{"formula": "orthorhombic tantalum tungsten vanadium sulfide (TaWV2S8)", "sg": "Pmm2", "case": "antimony replacing vanadium (Sb_V) (site 1 of 2), 1 in 4", "xc": "PBEsol+DMFT", "highest long-lived on-site d-electron moment in the paramagnetic (PM) phase [μB]": 0.896, "largest instantaneous d-shell magnetic moment [μB]": 1.945}
{"formula": "rhombohedral lithium terbium selenide (LiTbSe2)", "sg": "R-3m", "xc": "HISS", "highest spin moment of any atom [μB]": 6.002}
{"formula": "tetragonal magnesium manganese oxide (Mg3MnO4)", "sg": "I4/mmm", "case": "(100) face, 6.4 Å film", "xc": "HSE06", "remark": "not the ground state", "CBM depth below vacuum [eV]": 1.61}
{"formula": "Zr3NbC4", "sg": "Cmmm", "case": "neutral Zr vacancy (site 1 of 2), 32-atom cell", "xc": "MS-B86bl", "DOS within ~0.4 eV of EF [states/eV per atom]": 0.234}
{"formula": "cubic iridium rhodium zinc silicide (IrRhZnSi)", "sg": "F-43m", "case": "(110) face, 4.2 Å film", "xc": "HSE06", "work function Φ [eV]": 4.85}
{"formula": "1T-ZrTe2", "sg": "P-3m1", "case": "Cu substituting for Zr, 1 in 9", "xc": "LDA", "DOS within ~0.4 eV of EF [states/eV per atom]": 0.400}
{"formula": "rhombohedral GeSi8C", "sg": "R3m", "case": "gallium replacing silicon (Ga_Si) (site 1 of 8), 1 in 32", "xc": "PET-OMat-S (machine-learned potential)", "substitution energy [eV]": 0.68}
{"formula": "trigonal HgCd2SSe2", "sg": "P3m1", "case": "antimony replacing selenium (Sb_Se) (next to 1 Cd and 3 Hg), 1 in 8", "xc": "r2SCAN+D3(BJ)-ATM", "substitution energy [eV]": 1.53}
{"formula": "trigonal lead cadmium sulfide (Pb2CdS3)", "sg": "P-3m1", "case": "neutral cadmium-on-lead antisite (Cd_Pb), 24-atom cell", "xc": "HSE06", "theoretical width of the largest electronic gap close to EF [eV]": 1.084, "theoretical energy gap between occupied and unoccupied states [eV]": 1.084}
{"formula": "WTi3O8", "sg": "P2/m", "case": "neutral Ti vacancy (site 2 of 2), 24-atom cell, from the pure elements", "xc": "PET-MAD-S 1.6 (machine-learned potential)", "E_f [eV]": 6.74}
{"formula": "NiAs-type niobium monosulfide", "case": "(10-10) face, 8.5 Å film", "xc": "r2SCAN", "nearest-neighbor distance averaged over all atoms [Å]": 2.438, "film thickness (nucleus to nucleus) [Å]": 7.709, "minimum distance between any two atoms [Å]": 2.359}
{"formula": "orthorhombic ZnMgNa4Cl4Br4", "sg": "Immm", "xc": "PBEsol", "Na2MgCl2Br2–Na2ZnCl2Br2 mixing energy (Cmmm endmembers as reference) [meV/atom]": 0.690}
{"formula": "rhombohedral yttrium indium selenide (YInSe3)", "sg": "R3c", "xc": "r2SCAN", "hole effective mass (harmonic mean over directions) [mₑ]": 0.718}
{"formula": "orthorhombic niobium iron germanide (NbFeGe)", "sg": "Pnma", "case": "(010) face, 9.5 Å film", "xc": "HSE06", "DOS within ~0.2 eV of EF [states/eV per atom]": 0.341, "spin polarization near the Fermi level [%]": -21.29, "highest spin moment of any atom [μB]": 3.219}
{"formula": "monoclinic copper scandium indium oxide (Cu3ScIn2O6)", "sg": "C2/m", "xc": "PBEsol", "shear sound speed (polycrystalline) [km/s]": 2.544, "θD from the mean sound velocity [K]": 360.4}
{"formula": "MoSi2-type AlAu2", "case": "manganese replacing aluminum (Mn_Al), 1 in 9", "xc": "HSE06", "DOS within ~0.4 eV of EF [states/eV per atom]": 0.210, "spin polarization near the Fermi level [%]": 2.16, "total spin magnetic moment of the cell [μB]": 4.42, "highest spin moment of any atom [μB]": 4.454}